When the reaction of OH⁻(aq) with the silicon nitride model cage Si4(NH)6 that breaks the Si–N bond of SiF-NH at one corner (remaining corners terminated with H) (3 further explicit waters, etchant at 1 mol/L, associative path) is calculated with PBE0-D3(BJ)/SMD//B3LYP-D4 (remark: this method missed its lab check), the G_rel of the reactant complex (RC) at 25 °C, with the infinitely separated reactants set to zero is 27.9 kJ/mol, the Gibbs free energy change at 25 °C from the separated reactants to transition state 1 (Si-O bond-forming step) is 54.5 kJ/mol, the Gibbs energy change from the separated reactants to the first intermediate (adduct) at 25 °C is -9.1 kJ/mol, the Gibbs free energy of the second transition state (H transfer) relative to the separated reactants at 25 °C is 1.9 kJ/mol, the relative Gibbs energy of the adduct INT2 (25 °C, separated reactants as zero) is -4.9 kJ/mol and the G(TS3, Si-N breaking) − ΣG(isolated reactants) at 25 °C is -1.1 kJ/mol.
When an aluminum–oxygen divacancy in rhombohedral LaAlO3 (in its lowest form at each charge) is calculated with DD-r2SCAN (remark: rough, as the host's stress is far from linear; not checked against measurements), the defect relaxation volume in charge state -1 at E_F = E_VBM is 3.6 Å3, the ΔV_rel (q = -1, E_F = E_C) is 4.9 Å3, the change in formation energy per unit tensile biaxial strain in the (001) plane for charge state -1 with the Fermi level at the valence band maximum is -58 meV/%, the strain sensitivity of the defect formation energy under [100] uniaxial tensile stress, signed minimum over orientations (q = -1, Fermi level at VBM) is -43 meV/% and the maximum strain derivative of the defect formation energy over orientations, uniaxial tension along [100], charge state -1, Fermi level at the VBM is 6 meV/%.
When TiRe (Pm-3m) (r2SCAN structure) is calculated with LAK + Boltzmann transport with a constant mean free path (remark: not checked against measurements), the orbital magnetoresistance with the field perpendicular to the current (three-axis average, field × mean free path = 100 T nm) is 0.31 %, the orbital magnetoresistance with the field perpendicular to the current (three-axis average, field × mean free path = 1000 T nm) is 12 %, the orbital contribution to the longitudinal magnetoresistance at Bλ = 100 T nm, averaged over x, y and z is 0.075 % and the orbital contribution to the longitudinal magnetoresistance at Bλ = 1000 T nm, averaged over x, y and z is 1.9 %.
We ran DD-PBE0 on HSE06 geometries on Hf in an interstitial position in diamond cubic Si (charge +1, spin 3/2, about Td symmetry, nucleus: Si with 4 Si at 2.32 to 2.35 Å, 4.84 Å from the atom with the most spin, mean of 4 alike) (remark: the isotropic part lacks core polarization) and found that its ²⁹Si a_iso is -7.91 MHz and its axial spin-dipolar term b of the ²⁹Si A-tensor (A∥ = a_iso + 2b) is -0.33 MHz.
We ran r2SCAN+rVV10 on a Cl atom (bonded to 3 Mo of the surface; one of 2 alike) of reacted Si2Cl6 (split into Cl4Si2 (on O) and 2 × Cl (on Mo)) on O-covered Mo(110) (0.50 ML, threefold sites, 2×1) (coverage 0.89 per nm²) (remark: other products may be lower) and found that its shortest adsorbate–surface Cl–Mo distance is 2.48 angstrom, its longest Cl–Mo bond length to the surface is 2.63 angstrom and its z coordinate relative to the highest non-hydrogen atom of the slab without adsorbate is 0.8 angstrom.
When gaseous VH3 (name: vanadium trihydride) is calculated with ωB97X-D3(BJ), the centre-to-ligand V–H distance is 1.673 angstrom and the angle H-V-H is 120 °.
When the Σ5(310) symmetric tilt grain boundary with tilt axis [001] in fcc gold is calculated with r2SCAN meta-GGA (remark: this method missed its lab check), the grain boundary energy is 0.393 J/m^2 and the interface excess volume per area is 0.33 angstrom.
When an O atom (bonded to 2 In and 2 Zn; 2.63 Å from the defect) at an O vacancy holding one H (charge +1; as H on metal; the missing O was bonded to 1 In and 3 Zn; nearest metals Zn at 1.9 Å, In at 2.1 Å, Zn at 2.3 Å, Zn at 2.8 Å and Zn at 3.2 Å) in amorphous In-Zn mixed oxide with a molar In-to-Zn ratio of 1:3 is calculated with LAK on r2SCAN geometries (remark: such values missed their lab check; a learned potential made the glass), the C_Q(¹⁷O) is -1.81 MHz.
When the aqueous cleavage of the Si-F bond of Si(OSiH3)3-F (a cluster model of fluorinated SiO2) by OH⁻ (3 further explicit waters, etchant at 1 mol/L, associative path) is calculated with B3LYP-D4/C-PCM (remark: this method missed its lab check; rough, as its top isn't a saddle), the G(top) − G(bottom) at 25 °C for the two points that set the ωB97M-V barrier is 46.8 kJ/mol.
When interstitial Si in Ta (Im-3m) is calculated with r2SCAN meta-GGA (remark: not checked against measurements), the E_sol(Si) vs. bulk Si is 2.22 eV.
When a Zn atom (neighbours O at 1.89, 1.99 and 2.06 Å; nearest metal Zn at 2.82 Å; 2.08 Å from the defect) with the most spin in its sphere at an O vacancy (charge +1; the missing O was bonded to 1 In, 1 Ga and 2 Zn; nearest metals Zn at 2.1 Å, Zn at 2.1 Å, In at 2.5 Å, Ga at 2.9 Å and Ga at 3.2 Å) in amorphous 3:1:2 indium-gallium-zinc oxide is calculated with LAK on r2SCAN geometries (remark: not checked against measurements; a learned potential made the glass; it may ionize in a larger cell; the isotropic part lacks core polarization; this form is never the stable one in HSE06), the ⁶⁷Zn Fermi contact coupling constant is 300 MHz, the principal ⁶⁷Zn HFCC (smallest in magnitude) is 290 MHz, the ⁶⁷Zn hyperfine coupling A_yy (intermediate-magnitude principal value) is 292 MHz and the ⁶⁷Zn hyperfine coupling A_zz (largest-magnitude principal value) is 317 MHz.
We ran transition-state theory on optB88-vdW//r2SCAN+rVV10 on the reaction O-H* + HfCl4 → O-HfCl3* + HCl at a full inhibitor layer of acetic acid (bound by AcOH + OH* → C2H3O2* + H2O; 6.7 per nm²), less one molecule per cell, on a-HfO2 with a surface OH coverage of 6.7 per nm² (1.19 nm² cell, gas at 10 Pa) (remark: not checked against measurements; from a constrained structure, not a true saddle; one patch of a glass that a learned potential made; with estimated vibrations) and found that its log10 of the net rate per site in s⁻¹ at 150 °C, ignoring competing reactions is -6.9, its log10 of the net rate per site in s⁻¹ at 250 °C, ignoring competing reactions is -3.1 and its log10 of the net rate per site in s⁻¹ at 350 °C, ignoring competing reactions is -1.4.
We ran ωB97M-V//ωB97X-D3(BJ) on the gas-phase dissociation ZrCpCl2⁻ → ZrCpCl + Cl⁻ (remark: not checked against measurements; a ground state's spin is unsure) and found that its fragmentation energy at 0 K is 2.51 eV.
When the initial uptake of TiBr4 after the inhibitor (dimethylamino)trimethylsilane (100 Pa; a layer with a one-molecule gap in each cell wherever it stays, which leaves SiOCH with none) on bare Cu(111) versus methylated amorphous SiO2 (a model of SiOCH), with 2.8 Si-CH3 and 1.4 OH per nm² (precursor at 10 Pa) is calculated with transition-state theory on rev-vdW-DF2//r2SCAN+rVV10 (no better than guessing on published processes) (remark: this method missed its lab check on sticking probabilities; first steps on ideal surfaces, not a film's selectivity; one patch of a glass that a learned potential made; the limits are for a further step that takes 1 s or no time; the slab may have a lower form; this approach missed its lab check on selectivity; uptake on Cu(111) is rough), the lower bound on the base-10 logarithm of the uptake rate on Cu(111) relative to SiOCH at 250 °C is 0.1, the lower bound on the base-10 logarithm of the uptake rate on Cu(111) relative to SiOCH at 400 °C is -2.5, the lower bound on the base-10 logarithm of the uptake rate on Cu(111) relative to SiOCH at 550 °C is -4.2, the upper limit of log10 of the uptake rate on Cu(111) over that on SiOCH at 250 °C is 4.6, the upper limit of log10 of the uptake rate on Cu(111) over that on SiOCH at 400 °C is 4.6 and the upper limit of log10 of the uptake rate on Cu(111) over that on SiOCH at 550 °C is 4.5.
When the transition state of the gas-phase reaction HfCpCl3 + Si(NH2)(OSiH3)3 → Hf(NHSi(OSiH3)3)Cl3 + CpH (singlet path; second reactant: a molecular model of an amino group on oxide; surface modeled: silicon oxynitride) is calculated with ωB97X-D3(BJ) (remark: another of the model's groups binds in the highest saddle, which may lie too low), the forming H–C bond length is 1.34 angstrom and the forming-bond H-C Mayer BO is 0.54.
We ran LAK on r2SCAN geometries on an O atom (neighbours In at 2.05 Å (which has 5 O), In at 2.10 Å (6 O), In at 2.19 Å (6 O); H at 2.28 Å; 2.28 Å from the defect) at interstitial H (charge -1; as H on metal; nearest metals In at 1.9 Å, In at 2.0 Å, In at 2.2 Å, In at 3.2 Å and Zn at 3.3 Å) in amorphous In-Zn mixed oxide with a molar In-to-Zn ratio of 5:1 (remark: such values missed their lab check; a learned potential made the glass; usually not the lowest form at this charge; the sign means little, as η is near 1) and found that its C_Q(¹⁷O) is -2.33 MHz and its electric field gradient asymmetry parameter is 1.
We ran RPBE ΔSCF on r2SCAN+rVV10 geometries on a Si atom (bonded to O and 3 C) of intact adsorbed SiMe3(OMe) on Cu(111) (clean surface) (coverage 1.14 per nm²) (remark: not checked against measurements; the hole is probably overscreened in this small cell) and found that its core-level Si 2p3/2 binding-energy shift (relative to Si bonded to O and 3 C in gaseous SiMe3(OMe), after adding the adsorbate-free surface's work function) is -0.40 eV.
We ran DD-RSH-CAM on H substituting for S in 2H-MoS2 (remark: this charge state isn't settled) and found that its nearest-neighbour H–Mo distance, charge state -2 is 1.98 angstrom and its off-centre displacement of the H atom at charge -2 is 0.66 angstrom.
When the reaction [C6H4N3]* + MoO2Cl2 → Cl* + [C6H4N3]MoO2Cl at a full inhibitor layer of benzotriazole (bound by benzotriazole + OH* → C6H4N3* + H2O; 2.1 per nm²), less one molecule per cell, on a-SiO2 with a surface OH coverage of 4.1 per nm² (1.45 nm² cell, gas at 10 Pa) is calculated with transition-state theory on optB88-vdW//r2SCAN+rVV10 (remark: not checked against measurements; an unconfirmed saddle; one patch of a glass that a learned potential made; the reference layer relaxed to a lower form; the separated products may be too high; the slab has a lower form; with estimated vibrations), the log10 of the net rate per site in s⁻¹ at 250 °C, ignoring competing reactions is -6.8, the log10 of the net rate per site in s⁻¹ at 400 °C, ignoring competing reactions is -5.4 and the log10 of the net rate per site in s⁻¹ at 550 °C, ignoring competing reactions is -4.4.
When a surface N atom (bonded to 2 H and Si, and to Hf of the adsorbate; 0.1 Å above the adsorbate-free surface's top heavy atom) beside intact adsorbed HfF4 on a-Si3N4 with 4.3 NH2/nm² and 4.3 NH/nm² (coverage 0.86 per nm²) is calculated with r2SCAN+rVV10 (remark: one small patch, and a learned potential made the glass; the surface is metastable, as it has a lower form), the length of the N–H bond is 1.02 angstrom, the length of the N–Si bond is 1.78 angstrom and the surface–adsorbate N–Hf bond length is 2.37 angstrom.
We ran PBE0-D3(BJ)//ωB97X-D3(BJ) on the gas-phase dissociative ionization e⁻ + GeF(OH) → Ge(OH) + F⁺ + 2 e⁻ (remark: not checked against measurements) and found that its reaction threshold energy from thermochemistry at 0 K is 22.96 eV.
We ran RPBE on a substitutional Pd atom in cubic Pt (Fm-3m) (remark: the same calculation in PBEsol missed its lab check) and found that its relaxation volume is -0.4 Å3, its formation energy sensitivity to equibiaxial tensile strain in the (111) plane, ∂E_form/∂ε is 4 meV/% and its formation energy change per unit tensile strain under [100] uniaxial stress is 1 meV/%.
When the surface reaction CH3C(CH3)NCCHN_ads → CH3C(CH2)NCCHN_ads + H_ads on CoAl(110), Al/Co termination is calculated with harmonic transition-state theory on r2SCAN+rVV10//rev-vdW-DF2 (remark: the same calculation in rev-vdW-DF2 missed its lab check on barriers; the energy of spin polarization is rev-vdW-DF2's; the slab's lower magnetic state isn't used), the base-10 logarithm of the forward reaction rate constant in s⁻¹ at 200 °C is 5.6, the base-10 logarithm of the forward reaction rate constant in s⁻¹ at 300 °C is 6.9 and the base-10 logarithm of the forward reaction rate constant in s⁻¹ at 400 °C is 7.7.
We ran r2SCAN ΔSCF on a Ga atom (neighbours O at 1.80, 1.83, 1.87 and 1.92 Å; nearest metal Ga at 2.93 Å; 1.91 Å from the defect) at an O vacancy (charge +2; the missing O was bonded to 1 In and 2 Ga; nearest metals Ga at 1.7 Å, Ga at 1.9 Å, In at 2.2 Å, In at 3.2 Å and Ga at 3.5 Å) in amorphous In-Ga oxide (In:Ga = 1:2) (remark: not checked against measurements; a learned potential made the glass; without the cell's charged background, about 0.2 eV higher per unit of positive charge) and found that its core-electron binding energy shift ΔCEBE of Ga 2p from the Ga mean in the defect-free film is 0.34 eV.